With r2SCAN+U shifted to the HSE06 gap, we obtain for EuUO3 [Pnma] a RI at 589 nm (along a) of 2.72, a refractive index along the b axis at 589 nm of 2.73 and a n (E ∥ c, λ = 589 nm) of 2.76.